DFT results

PBE predicts that a 2D sheet of ordered InSe₀.₅S₀.₅ (+1.2% biaxial strain in its plane) (remark: doubtful) has an electron affinity χ of 5.05 eV.